DFT results

r2SCAN run on Ge2Ni2Sr (I4/mmm) finished: formation energy = -0.52 eV per atom
HSE12+SOC run on Ca2Ta2O7 (calcium pyrotantalate) (C2/m), (110) surface plane, 5.4-Å-thick slab finished: electron affinity = 2.29 eV
PBEsol run on ErTl (Pm-3m) finished: density of states within about 0.2 eV of the Fermi level = 3.996 states/eV per atom, mean Fermi velocity = 0.992 10⁵ m/s, spin polarisation near the Fermi level = -86.27 %, largest spin moment on one atom = 2.404 μB
PBEsol run on MgZn2Zr (P4/mmm), (110) surface plane, 4.4-Å-thick slab finished: work function = 3.52 eV
optB88-vdW run on 1T-TaS2 (P-3m1) finished: density of states within about 0.4 eV of the Fermi level = 0.478 states/eV per atom
MS0 run on O4PtSn (Cmmm), (010) surface plane, 9.9-Å-thick slab finished: work function = 6.14 eV
OFR2 run on InMg2Y3Zn3 (Amm2) finished: density of states within about 0.4 eV of the Fermi level = 0.622 states/eV per atom
HSE06 run on As3Ba2Pd4Zn (P-4m2), neutral As-on-Pd antisite defect (site 1 of 3), vs. pure elements, 30 atoms/cell (remark: doubtful: it includes the strain energy of another functional's geometry) finished: formation energy = 1.41 eV